Calculated properties

When P trapped at a vacancy of Nb in NbAl3 (I4/mmm) is calculated with r²SCAN+rVV10 on rescaled r²SCAN geometries (remark: not checked against measurements), the log10 of the vacancy concentration per host atom required to trap 50% of the P at 100 °C is -51.5, the log10 of the vacancy concentration per host atom required to trap 50% of the P at 400 °C is -28.7 and the log10 of the vacancy concentration per host atom required to trap 50% of the P at 800 °C is -18.1.